ZnCd₃S₂Te₂ [Pm], As replacing S (next to 4 Cd), site fraction 1/8
functional: DFT (PBEsol)
substitution energy: 1.99 eV